Simulation summary

The reaction Mo(PhEt)2 → Mo(PhEt)* + PhEt (Mo(PhEt)2 = bis(ethylbenzene)molybdenum) on amorphous HfO2 with 6.7 OH per nm² (1.19 nm² cell, gas at 10 Pa) was studied in transition-state theory on optB88-vdW//r2SCAN+rVV10 (remark: r2SCAN+rVV10 missed its lab check on sticking probabilities; a lower path may exist; an approximate top, which may be no true saddle; crowded by its periodic images; its electronic state is in doubt; one patch of a glass that a learned potential made; the saddle covers only part of the step; with estimated vibrations), where its Arrhenius parameter E_a for the rate constant from the adsorbed state at 250 °C equals 2.00 eV, its log10(k/s⁻¹) from the adsorbed state at 250 °C equals -7.4, its log10 of the backward rate constant (s⁻¹) at 250 °C equals 4.3 and its base-10 logarithm of the reactive sticking coefficient, 250 °C equals -11.7.